Calculated properties

Compound; Space group; Case; Method; Remark; Result; experiment
N on O's site in amorphous In-Ga-Zn oxide (In:Ga:Zn = 1:4:1); -; at an O site originally bonded to Ga at 1.85 Å, Ga at 1.91 Å, Ga at 2.01 Å; HSE; "a learned potential made the glass; not checked against measurements, and a related check on crystals missed; one site in one model"; trap level Et − Ev (1+/1−) 2.08 eV; -
4H-SiC; -; V_Si–F_C, hexagonal C site plus cubic (k) Si site, M(q = 0) = 1 μ_B, M(q = -1) = 0 μ_B; HSE; -; "trap level Et − Ev (0/1−) 2.04 eV; trap depth Ec − Et (0/1−) 1.11 eV"; -
wurtzite GaN; P63mc; Al on Ga's site next to F on N's site, in its lowest form at each charge; r²SCAN; "its two charges lie on unlike sites or axes; not checked against measurements"; "trap level Et − Ev (2+/0) 1.98 eV; ∂(ε(+2/0) − E_VBM)/∂P -6 meV/GPa; d[EC − ε(+2/0)]/dP 42 meV/GPa"; -
β-Si3N4; -; S_N defect, on N bonded to 3 Si at 1.74 Å on average, magnetization 1 μB per cell at charge -2 and 0 μB per cell at charge -3, not the lowest-energy form at charge -2; DD-r2SCAN; "it has rearranged away from the named sites; one charge is never the lowest (negative U)"; "trap level Et − Ev (2−/3−) 4.81 eV; trap depth Ec − Et (2−/3−) 2.14 eV"; -
hafnon (HfSiO4); -; Cu_Hf defect, global-minimum configuration found for each charge state; r²SCAN; not checked against measurements; "trap level Et − Ev (2−/3−) 4.42 eV; ∂(ε(-2/-3) − E_VBM)/∂P 53 meV/GPa; d[EC − ε(-2/-3)]/dP -28 meV/GPa"; -
Dy2O3; Ia-3; La on Dy's site, on the 8a site with 6 O neighbours at a mean 2.28 Å; r2SCAN with HSE06 band edges; "less sure for a partly filled d or f shell; the host's gap may be too narrow"; "trap level Et − Ev (0/1−) 5.31 eV; trap depth Ec − Et (0/1−) 0.14 eV"; -
ZrO2; P42/nmc; interstitial Ru; HSE; "a lower state may be missing; less sure for a partly filled d or f shell; the host's gap may be too narrow; this method missed its lab check"; "trap level Et − Ev (3+/2+) 2.22 eV; trap depth Ec − Et (3+/2+) 3.51 eV; trap level Et − Ev (2+/0) 4.36 eV; trap depth Ec − Et (2+/0) 1.38 eV"; -
monoclinic HfO2; P21/c, monoclinic; Na_Hf defect; DD-RSH-CAM; -; "trap level Et − Ev (1+/0) 1.43 eV; trap depth Ec − Et (1+/0) 5.35 eV; trap level Et − Ev (0/1−) 2.23 eV; trap depth Ec − Et (0/1−) 4.56 eV; trap level Et − Ev (1−/3−) 2.36 eV; trap depth Ec − Et (1−/3−) 4.42 eV"; -
In1 P1; -; Cr_In defect; DD-RSH-CAM; "may be too deep; less sure for a partly filled d or f shell; this method missed its lab check"; "trap level Et − Ev (0/1−) 0.58 eV; trap depth Ec − Et (0/1−) 0.87 eV"; In1 P1 (F-43m): defect level above the valence band = 0.94 eV (for Cr, single acceptor (0/-)), defect level below the conduction band = 400 meV (for Cr, acceptor)
O on Cl's site in free-standing monolayer ZrNCl (β); -; -; rev-vdW-DF2; "a carrier spreads over the cell; one charge is never the lowest in HSE06 (negative U); such values missed their lab check"; "trap level Et − Ev (1+/0) 0.13 eV; trap depth Ec − Et (1+/0) 1.79 eV; ε(+1/0) − E_vac -6.75 eV; trap level Et − Ev (0/1−) 0.30 eV; trap depth Ec − Et (0/1−) 1.61 eV; ε(0/-1) − E_vac -6.58 eV"; -
an adatom of Na on free-standing monolayer 2H-MoS2; -; -; HSE; "a shallow level, mostly set by the cell's size; depends on the cell's size; such values missed their lab check"; "trap level Et − Ev (1+/0) 1.76 eV; trap depth Ec − Et (1+/0) 0.46 eV; ε(+1/0) − E_vac -4.61 eV"; -
Y3Al5O12 garnet; -; W_Al defect, lattice site of multiplicity 16 and Wyckoff letter a, bonded to 6 O, bond lengths averaging 1.92 Å; DD-RSH-CAM; "spin-orbit coupling matters here, and is left out; less sure for a partly filled d or f shell; a charge may not be stable; the carriers may be the host's own; the host's gap may be too wide"; "trap level Et − Ev (1−/2−) 7.88 eV; trap depth Ec − Et (1−/2−) 0.21 eV; trap level Et − Ev (2−/3−) 7.99 eV; trap depth Ec − Et (2−/3−) 0.10 eV"; -